Formula; Symmetry; System; Theory; Remark; Result
MoTe2 (molybdenum telluride); P21/m, No. 11; isolated Ba solute atom; r2SCAN+rVV10; "it replaces Te; with a chemical potential of -0.29 eV for the replaced atom"; heat of solution from its element -1.54 eV
LiInMo3O8 (lithium indium molybdenum oxide); P3m1, No. 156; F incorporated on the O sublattice, Wyckoff position 3d (0.16, 0.84, 0.78); HSE06; further charges may be stable; "transition level above valence band (+1/0) 2.11 eV; transition level below conduction band (+1/0) 0.58 eV"
alpha-quartz SiO2; -; complex of C incorporated on the Si sublattice and a Si vacancy defect; HSE06; "C_Si–v_Si(-2) has rearranged away from the named sites; the host may rearrange around C_Si–v_Si(-2); C_Si–v_Si(-2) may not be converged; C_Si–v_Si can rearrange into a lower defect; the host may rearrange around v_Si(-2)"; binding energy (positive if they attract) (C_Si(0) + v_Si(-2) → C_Si–v_Si(-2)) 1.24 eV
double perovskite La2ZnTiO6; -; O vacancy defect, Wyckoff 4e, x = 0.34, y = 0.22, z = 0.04; HSE06; -; "transition level above valence band (+2/+1) 3.16 eV; transition level below conduction band (+2/+1) 1.52 eV; transition level above valence band (+1/0) 3.24 eV; transition level below conduction band (+1/0) 1.44 eV; transition level above valence band (0/-1) 3.83 eV; transition level below conduction band (0/-1) 0.85 eV"
Co2AlSi2 (cobalt aluminum silicide); P-3m1, No. 164; dilute B incorporated on the Si sublattice; r²SCAN; with a chemical potential of -0.2 eV for the replaced atom; heat of solution from its element 1.98 eV
lisiguangite (BiCuPtS3); -; Pb incorporated on the Bi sublattice, at the chemical potential limit most favorable to the defect; r2SCAN with HSE06 band edges; -; "formation energy with Fermi level at valence band top (charge 0) 0.71 eV; formation energy with Fermi level at valence band top (charge -1) 0.72 eV"
Ga2SbP; I-42d, No. 122; Fe incorporated on the Ga sublattice; r2SCAN with HSE06 band edges; -; "unpaired electrons (charge 0) 5; unpaired electrons (charge -1) 4; unpaired electrons (charge -2) 3"
α-Ge; -; Si-vacancy complex; HSE06; -; "transition level above valence band (0/-1) 0.20 eV; transition level below conduction band (0/-1) 0.55 eV; transition level above valence band (-1/-2) 0.34 eV; transition level below conduction band (-1/-2) 0.40 eV; transition level above valence band (-2/-3) 0.55 eV; transition level below conduction band (-2/-3) 0.19 eV"
CaPdSi (calcium palladium silicide); P21/c, No. 14; (010) facet, CaPdSi termination above CaPdSi; r²SCAN; -; work function 3.49 eV
beta-Si3N4; P63/m, No. 176; complex of Al incorporated on the Si sublattice and C incorporated on the Si sublattice; PBE0; -; "binding energy (positive if they attract) (Al_Si(0) + C_Si(0) → Al_Si–C_Si(0)) 0.94 eV; binding energy (positive if they attract) (Al_Si(-1) + C_Si(0) → Al_Si–C_Si(-1)) 0.17 eV; binding energy (positive if they attract) (Al_Si(-1) + C_Si(-1) → Al_Si–C_Si(-2)) -0.12 eV; binding energy (positive if they attract) (Al_Si(-1) + C_Si(-2) → Al_Si–C_Si(-3)) -0.60 eV"
MgSiAsP; Cc, No. 9; Si on the Mg site; HSE06; -; "transition level above valence band (+2/+1) 1.29 eV; transition level below conduction band (+2/+1) 0.58 eV; transition level above valence band (+1/0) 1.52 eV; transition level below conduction band (+1/0) 0.35 eV"
α-Bi2Se3; -; Sn incorporated on the Bi sublattice; r2SCAN+rVV10 with HSE06 band edges; further charges may be stable; "zero phonon line (hole capture at charge -1) 0.50 eV; relaxation energy (hole capture at charge -1) 0.22 eV; mean phonon energy (hole capture at charge -1) 15 meV; lower bound on the Huang Rhys factor (hole capture at charge -1) 15.1; classical barrier to nonradiative capture (hole capture at charge -1) 0.09 eV; emission peak if radiative (hole capture at charge -1) 0.28 eV"